Computed values

scission of chemisorbed Ru(OH) into adsorbed RuO and adsorbed H on CsCl-type RuSi(110) with Ru/Si termination was studied in rev-vdW-DF2 (remark: this method puts whole depositions too far uphill), where its energy change of the surface reaction, each species adsorbed on its own equals 0.59 eV. Within r2SCAN+rVV10, a C atom (bonded to 3 H and C; one of 2 alike) of intact adsorbed acetone on hydroxylated monoclinic HfO2(-111), with 2.3 terminal OH and 2.3 bridging OH per nm² (coverage 0.76 per nm²) (remark: a bond of the surface opens) is found to have a C–H bond length of 1.09 angstrom, a d(C–C) of 1.52 angstrom and a height above the topmost non-hydrogen atom of the adsorbate-free surface of 1.6 angstrom.